DFT results

HSE06 gives orthorhombic In5PAs2Sb2 (space group Imm2) ([100]–[001] shear strain: +3.6%) a calculated Eg of 0.25 eV. mBJ gives orthorhombic scandium indium nitride Sc6InN7 (space group Immm) a calculated Eg of 1.38 eV.